Computed values

HfSSe (C2/c, no. 15), freestanding sheet, N = 2 layers by r²SCAN → calculated lowest direct bandgap 1.162 eV
TaTi2O6(001) surface (P42/mnm, no. 136), 4.5 Å slab by r²SCAN+D3(BJ)-ATM → net spin moment 0.11 μB per atom
Ag2GeTe3 (Cmc21, no. 36) by r²SCAN+D3(BJ)-ATM → hole effective mass m_h* harmonically averaged over directions 0.260 m0
Au3Ag2In (Pmmn), (100) surface, 9.6 Å film by WC → electron work function 4.79 eV
Fe2Pt2Ni3(100) surface (C2/m, no. 12), 12.2 Å slab by EAM (force field) → γ_surf 2.48 J/m²
CaRuCuSi2, (100)-oriented slab, ~8 Å thick, outermost Ca replaced by La by MGGAC → electron work function 3.71 eV
Ca3Ni4Si4 (I-43m, no. 217), neutral Ni-on-Si antisite, 33 atoms per supercell, pure elements as reference by HSE (remark: doubtful: it includes the strain energy of another functional's geometry) → ΔE_f 1.82 eV
TaPt2(001) surface (Pnma, no. 62), 4.3 Å slab by GGA-PBEsol → γ_surf 2.36 J/m²
SrLaGaO4 (I4mm), (100) surface, 9.6 Å film by GGA-PBEsol → electron affinity χ 1.84 eV
Ca3Ag2F8(100) surface (P2/m, no. 10), 6.7 Å slab by GGA-PBEsol → γ_surf 0.32 J/m²
IrCuAl2 (Fm-3m, no. 225), Al-site Ga, sublattice concentration 1/16 by GGA-PBEsol → mean density of states in a window of roughly ±0.4 eV centred on E_F 0.375 states/eV per atom
Sc3GaCN (P-3m1, no. 164), Ga-site Zn, sublattice concentration 1/6 by r²SCAN+D3(BJ) → substitution energy E_sub 0.79 eV